At the r2SCAN level, polar orthorhombic (Pca21) Hf0.5Zr0.5O2 with uncompensated vacancies on 1.56% of the O sites ((111) film at 0% biaxial strain, one quasi-random Hf16Zr16O63 cell) (remark: not checked against measurements) shows a computed electronic band gap (counting any defect levels) of 1.75 eV.